When H2O adsorbed on Rh(211) precovered with 5.6 Cl per nm² (1.07 nm² cell) is calculated with rev-vdW-DF2 (remark: this method missed its lab check on clean surfaces), the surface binding energy of the adsorbate, E_b (negative if bound) is -0.72 eV and the weakening of adsorption relative to the clean surface (positive if weaker) is -0.07 eV. When an intermediate of the gas-phase ligand exchange Ti(CH3)2Cp2 + AlCl3 → Ti(CH3)2CpCl + AlCpCl2 (singlet, with both the old and the new bonds) is calculated with ωB97X-D3(BJ), the r_Ti–C (bond cleaved in the reaction) is 2.46 Å, the Ti-C MBO (bond broken on reaction) is 0.56, the r_Al–Cl (bond cleaved in the reaction) is 2.20 Å, the Al-Cl MBO (bond broken on reaction) is 0.80, the Ti-Cl bond distance (bond that forms during the reaction) is 2.53 Å and the Ti–Cl Mayer BO (bond made in the reaction) is 0.54. We ran rev-vdW-DF2 on NiCp2 adsorbed on Ni/Si-terminated NiSi(111) precovered with 5.2 Cl per nm² (A = 1.54 nm²) (remark: the layer rearranges into a higher form than its reference, and a lower one may exist; the search may have missed a lower arrangement of the layer) and found that its minimum adsorbate–surface C–Si distance is 1.98 Å, its longest intra-adsorbate Ni-C bond length is 2.15 Å and its maximum C-C bond length within the adsorbate is 1.55 Å. When the aqueous cleavage of the Si-O bond of SiH(CH3)2-OSiH3 (a cluster model of a silylated oxide or low-k film) by HF (3 further explicit waters, etchant at 1 mol/L, associative path) is calculated with r2SCAN-D4/SMD//B3LYP-D4 (remark: this method missed its lab check), the ΔG‡(25 °C, largest rise from reactants or any earlier minimum) is 77.1 kJ mol⁻¹ and the log10 of the Eyring rate constant per bond (s⁻¹) at 25 °C and 1 M etchant is -0.7. When BCl3 adsorbed on graphite(0001) (coverage 0.77 per nm², intact) is calculated with r2SCAN+rVV10, the net atoms-in-molecules (Bader) charge on the adsorbate is -0.01 e and the change in work function on adsorption (ΔΦ) is 0.05 eV. We ran HISS on near-interface Zn_Si in an a-SiO2/a-InGaZnO4 stack (2.1 Å into the amorphous SiO2 from interface 2, at a site bonded to 4 O, Fermi level at the VBM of amorphous InGaZnO4, against hcp Zn and Si) (remark: one site in one model; includes a wider rearrangement of the stack; not converged with the cell's size; a hybrid's energy for a metal is a doubtful reference; not checked against measurements) and found that its formation energy (q = +1) is 7.91 eV, its formation energy (q = 0) is 7.42 eV, its formation energy (q = -1) is 9.88 eV and its formation energy (q = -2) is 12.16 eV. When an O atom (bonded to 1 Ga and 3 Zn; 3.36 Å from the defect) at an O vacancy with one H 4.0 Å away (charge -1; as H on metal; the missing O was bonded to 2 Ga and 2 Zn; the metals nearest to the vacant site are Ga at 1.3 Å, Zn at 1.8 Å, Zn at 2.0 Å, Zn at 3.1 Å and Ga at 3.6 Å) in In-Ga-Zn oxide (amorphous, 1:3:6 metal atomic ratio) is calculated with HSE06 on r2SCAN geometries (remark: such values missed their lab check; a learned potential made the glass; metals trap two of the electrons, and in HSE06 such forms are almost never as stable as charge +1; includes a lasting rearrangement of the glass), the C_Q(¹⁷O) is 2.50 MHz. We ran r2SCAN+rVV10 on the reaction Si-CH3 + HBr → Si-Br + CH4 of one molecule with one Si-CH3 bond in porous OSG (SiCOH) network of composition Si27C18O45H54 with three Si atoms for every two methyl groups (pre-reaction complex at one 1.84 Å Si–C bond chosen for a low-energy transition state, attacked Si bonded to 3 O and 1 C, leaving C bonded to 3 H and 1 Si at 111°, 111° and 112° to that bond) (remark: the glass is a bond-switching model) and found that its distance of the departing carbon atom from the attacked silicon atom is 1.84 Å, its Si–Br distance (attacked atom to the molecule's Br) is 4.69 Å, its distance between the attacking molecule's bromine and the transferring hydrogen is 1.44 Å and its C···H distance (leaving atom to transferred atom) is 5.71 Å. We ran r2SCAN ΔSCF on an In atom (neighbours O at 2.12, 2.18, 2.29, 2.31 and 2.63 Å; H at 1.72 Å; nearest metal In at 3.38 Å; 1.72 Å from the defect) at interstitial H (charge -1; as H on metal; nearest metals In at 1.7 Å, In at 3.1 Å, In at 3.1 Å, In at 3.2 Å and In at 3.5 Å) in amorphous In2O3 (remark: not checked against measurements; a learned potential made the glass; usually not the lowest form at this charge; includes a lasting rearrangement of the glass; without the cell's charged background, about 0.2 eV higher per unit of positive charge) and found that its ΔBE(In 3d) relative to the In mean in the defect-free film is -0.01 eV. When the reaction Si-H + HBr → Si-Br + H2 of one molecule with one Si-H bond in a-SiCN:H with 21 at.% H (modeled as Si46N32C26H28) (one typical bond, r(Si–H) = 1.49 Å, CN(attacked Si) = 1 H + 1 N + 2 C, CN(leaving H) = 1 Si) is calculated with PBE0-D3(BJ) on r2SCAN+rVV10 geometries (remark: not checked against measurements; the glass is a bond-switching model; this glass's gap and easiest reactions may be those of defects), the encounter complex energy relative to the infinitely separated molecule and glass is 1.09 eV. When the Hf_Si-B_Si associate in β-silicon nitride (charge -1, atom: N with 1 B at 1.52 Å, 1 Si at 1.67 Å and 1 Hf at 1.97 Å, 1.5 Å from the defect) is calculated with r2SCAN, the ground-state partial charge on nitrogen from Bader analysis is -2.06 e and the Δq_Bader(N) relative to the pristine bulk is 0.25 e. We ran PBEsol on wurtzite-structure AlN with 8.33% of its cation sites occupied by Fe (stress-free, Al44Fe4N48 SQS supercell, one configuration) (remark: not checked against measurements) and found that its unit-cell dimension a is 3.121 Å and its lattice constant c is 4.998 Å. We ran DD-r2SCAN on the Va_N-Be_Al associate in aluminum nitride (ground-state structure at each charge state q) (remark: not checked against measurements) and found that its E(+2/+1) - E_VBM is 1.97 eV, its pressure derivative of the (+2/+1) level position above the valence-band maximum is -26 meV/GPa and its pressure coefficient of E_C − ε(+2/+1) is 70 meV/GPa. When Rh_i in amorphous Ge2As3Se5 (defect charge +1, ensemble average over cells) is calculated with r2SCAN (remark: not checked against measurements; a learned potential made the glass; the guest binds to a flaw of the glass in some cells; may be too low, as a lower state was found; a lower path may be missing), the migration barrier over 10 Å from the lowest-energy site is 1.71 eV. We ran r2SCAN ΔSCF on r2SCAN+rVV10 geometries on a C atom (bonded to H and 2 C, and to W of the surface; one of 3 alike) of intact adsorbed aniline on bare W(110) (coverage 0.88 per nm²) (remark: not checked against measurements) and found that its core-level C 1s binding-energy shift (relative to C bonded to H and 2 C in gaseous aniline, a mean over 3 such atoms, after adding the adsorbate-free surface's work function) is -0.71 eV, its initial-state part of the C 1s shift (relative to C bonded to H and 2 C in gaseous aniline, a mean over 3 such atoms, after adding the adsorbate-free surface's work function) is 1.91 eV and its final-state (screening) part of the C 1s shift (relative to C bonded to H and 2 C in gaseous aniline, a mean over 3 such atoms, after adding the adsorbate-free surface's work function) is -2.62 eV. When a Si DB backed by three C atoms near the 4H-SiC(11-20)/SiO2 interface (0.8 Å into the 4H-SiC from interface 1, total charge 0, reaction: Si-H + H2O → Si-OH + H2) is calculated with r2SCAN+rVV10 + transition-state theory with a kT/h prefactor (remark: one path at one site in one model; more than one step, with one saddle converged; the reactants have a lower arrangement; not checked against measurements), the lg(k_f/s⁻¹), ZPE-corrected, at 125 °C is -5.4 and the lg(k_f/s⁻¹), ZPE-corrected, at 400 °C is 2.3. We ran ωB97X-D3(BJ) on the transition state of the gas-phase abstraction Rh(Me-amd)(CO)2 + O → Rh(CH3NC(CH3)NCH2)(CO)2 + OH (triplet path; Me-amd: N,N'-dimethylacetamidinate) and found that its C-H distance (breaking bond) is 1.29 Å, its C-H Mayer bond order (breaking bond) is 0.60, its distance between the O and H atoms of the bond being made is 1.26 Å and its forming-bond O-H Mayer BO is 0.42. When a Zn atom (bonded to 4 O at 1.95 to 2.01 Å) (the lower in coupling of 2 such) in a-InZnO (In:Zn = 1:3) (pristine structure from quench run 5) is calculated with r2SCAN with semicore states (remark: such values missed their lab check; a learned potential made the glass), the QCC C_Q for Zn-67 is 13.7 MHz. We ran r2SCAN on an O atom (bonded to 2 Ga; 3.75 Å from the defect) at interstitial H (charge -1; as a hydroxyl; nearest metals Ga at 2.4 Å, Ga at 2.5 Å, Ga at 2.7 Å, Ga at 2.7 Å and Ga at 2.8 Å) in amorphous Ga2O3 (remark: not checked against measurements; a learned potential made the glass; metals trap two of the electrons; without the cell's charged background, about 0.2 eV higher per unit of positive charge; with the core hole its sign may differ) and found that its initial-state chemical shift of the O 1s binding energy from its mean in the defect-free film is -1.01 eV and its defect-induced initial-state shift in the O 1s binding energy of the same atom is 0.09 eV. We ran DLPNO-CCSD(T)/CBS//B3LYP-D4 plus ωB97M-V/SMD solvation on aqueous-phase HO2⁻ oxidation of the Si-H bond, with SiH2(NH2)-H as a cluster model of hydrogen-rich nitride or polysilazane (3 additional explicit water molecules, 1 M etchant, stepwise oxidation) (remark: this method missed its lab check) and found that its Gibbs energy change ΔG for forming the prereaction complex from the separated reactants at 25 °C is 12.8 kJ mol⁻¹, its relative free energy ΔG of the adduct IM1 at 25 °C (separated reactants taken as zero) is 17.0 kJ mol⁻¹, its ΔG of TS2 vs. separated reactants (H transfer, 25 °C) is 26.5 kJ mol⁻¹, its relative free energy at 25 °C of the adduct formed as the second intermediate, with the sum of the isolated reactants set to zero is -20.7 kJ mol⁻¹, its Gibbs energy ΔG of transition state 3 (silicon–oxygen bond formation) at 25 °C with respect to the reactants at infinite separation is 38.0 kJ mol⁻¹ and its relative free energy ΔG of the adduct INT3 at 25 °C with the separated reactants as reference is -4.8 kJ mol⁻¹. When potassium tantalate (Pm-3m) (cubic perovskite phase, pure shear stress on the (001) plane in the [110] direction) is calculated with r2SCAN (remark: past the first instability in r2SCAN), the interatomic distance of the most elongated K-O neighbor pair at 49% applied shear strain is 3.511 Å. We ran r2SCAN+rVV10 on the reaction O-H* + BCl3 + pyridine → O-BCl2* + pyridine·HCl (first ligand exchange) on α-cristobalite SiO2(101) slab with 4.9 single Si–OH groups per square nanometer of surface (simulation cell of area 1.63 nm²) and found that its vacuum-aligned highest occupied eigenvalue of the initial slab is -8.31 eV, its slab LUMO energy relative to vacuum before the reaction step is -1.60 eV, its slab HOMO energy vs. vacuum after reaction (any gas-phase product removed) is -8.07 eV and its E_LUMO of the reacted slab vs. vacuum (any gas-phase product removed) is -1.74 eV. When CH3N(CH2)CH2 adsorbed on Al-terminated NiAl(100) is calculated with r2SCAN+rVV10//rev-vdW-DF2 (remark: the same calculation in rev-vdW-DF2 missed its lab check), the formation energy referenced to gas-phase CH4, NH3 and H2 is 1.34 eV. We ran PBEsol on r2SCAN geometries on the Ga_Ta defect in tantalum carbide (Fm-3m) (chemical potentials bounded by the elemental phases or spontaneous vacancy formation, competing compounds not considered) (remark: not checked against measurements) and found that its Ga impurity formation energy in the Ta-rich limit, referenced to bulk Ga is 2.97 eV and its Ga impurity formation energy in the C-rich limit, referenced to bulk Ga is 2.54 eV. When the Y_Ge-Si_Ge associate in α-quartz germanium dioxide (charge 0, spin 1/2, about C1 symmetry, nucleus: Si with 4 O at 1.58 to 1.64 Å, part of the defect, 3.66 Å from the atom with the most spin) is calculated with HSE06 (remark: a lower, rearranged state exists; the isotropic part lacks core polarization), the Fermi-contact hyperfine coupling a for silicon-29 is 0.40 MHz and the anisotropic ²⁹Si hyperfine constant b (A∥ = a + 2b) is -0.30 MHz. We ran r2SCAN on Mo diffusion along the coincidence interface of Rh(111) with Ti-terminated TiN(111) (matched at 16:13 surface cells, rotated by 13.9°, TiN strained by -0.4% and -0.4%) (remark: this method missed its lab check; an idealized interface; metastable, as the host can rebuild around the defect) and found that its Mo_Rh–V_Rh pair migration barrier along [-101] is 2.30 eV and its Mo_Rh–V_Rh pair migration barrier along [1-21] is 2.30 eV. We ran HSE06 on P vacancy (V_P) near the heterojunction of pseudomorphic In0.5Ga0.5As with InP(001) (8.2 Å into the InP from interface 1, site bonded to 4 In) (remark: one site in one model; one charge is only metastable; this method missed its lab check) and found that its vertical charge transition level above the In0.5Ga0.5As VBM (charge +1 → 0) is 1.10 eV, its lattice relaxation energy following the vertical +1 → 0 transition is 0.42 eV, its vertical charge transition level above the In0.5Ga0.5As VBM (charge 0 → +1) is 0.35 eV, its lattice relaxation energy following the vertical 0 → +1 transition is 0.32 eV and its mass-weighted structural difference between the equilibrium geometries in charge states +1 and 0 is 8.7 amu^½ Å. We ran HSE06 on r2SCAN geometries on a Zn atom (bonded to 4 O; 3.86 Å from the defect) at an O vacancy holding one H (charge -1; as H on metal; the missing O was bonded to 3 In and 1 Zn; nearest metals In at 1.9 Å, Zn at 2.2 Å, In at 2.3 Å, In at 2.5 Å and Ga at 3.2 Å) in amorphous In-Ga-Zn oxide (In:Ga:Zn = 4:1:1) (remark: such values missed their lab check; a learned potential made the glass; it may ionize in a larger cell; metals trap two of the electrons, and in HSE06 such forms are almost never as stable as charge +1) and found that its QCC C_Q for Zn-67 is -28.7 MHz. We ran HSE06 on the B_N defect in zinc-blende boron nitride (charge 0, spin 1, about Cs symmetry, nucleus: B with 3 N at 1.53 to 1.57 Å and 1 B at 1.66 Å, 1.66 Å from the atom with the most spin) (remark: the ground state is unsure) and found that its C_Q(¹¹B) is -0.93 MHz, its asymmetry of the EFG tensor is 0.45, its atomic spin population (Voronoi partitioning) is 0.146 electrons, its s-orbital spin population in the atom's PAW sphere is 0.015 electrons and its PAW-sphere p spin population of the atom is 0.096 electrons. When tin at a Σ19 [1-10](116) symmetrical tilt grain boundary in body-centered cubic molybdenum (substitutional at Mo site, 3.27 solute atoms/nm²) is calculated with LAK + Landauer transport (remark: the same calculation in r2SCAN missed its lab check on pure metals' clean boundaries; the solute changed the boundary's structure; may not be converged), the RA_doped − RA_clean is 0.25 fΩ m², the RA product is 1.15 fΩ m², the mean electron reflection probability is 57.8 % and the G/A (Landauer) is 0.5044 ×10¹⁵ S/m². We ran ωB97M-V/C-PCM//B3LYP-D4 on Ti-O bond breaking by HCl(aq) in TiO2 modeled as a Ti(OH)F2-OTi(OH)3 cluster (3 extra explicit H2O, [etchant] = 1 M (pre-associated), not the lowest path found, metal first coordinates the incoming group) (remark: this method missed its lab check; the metal has fewer neighbors than in many solids, so may react far more easily than its film; the metal may hold too few waters; ωB97M-V's barriers on metals are below measured ones; forms with a further bridge, which can be much lower, were left out) and found that its ΔG‡(25 °C, largest rise from reactants or any earlier minimum) is 59.5 kJ mol⁻¹. When substitutional nitrogen (N_O) with additional hydrogen near the a-Al2O3/a-InGaZnO4 heterointerface (distance from interface 1 into the amorphous InGaZnO4: 2.5 Å) is calculated with HSE06 (remark: one site in one model; shallow levels aren't counted; the passivant doesn't stay bonded at the defect; includes a wider rearrangement of the stack; a more oxidized form may be more stable), the lowest-formation-energy charge state with the Fermi level at the valence band edge of amorphous InGaZnO4 is 6 e.